DFT results

Nb8Al [Fmmm], neutral missing Nb atom (VNb) (next to 1 Al and 13 Nb), calculated in a cell of 36 atoms by r²SCAN → average DOS within approximately ±0.4 eV of the Fermi level 1.030 states/eV per atom